Simulation summary

formula  symmetry  system  theory  distance from C to its farthest first-shell neighbor [Å]  volume change [%]
C8H12P4  P-1  at 1.5 GPa  rVV10  1.560  -10.20